First-principles data

Q: What does ωB97M-V/SMD//B3LYP-D4 with no outer waters give for [CoF2(H2O)4]⁺(aq) (octahedral, singlet)?
A: The Wiberg bond order from Co to F is 0.40 and the Wiberg bond order from Co to water is 0.34.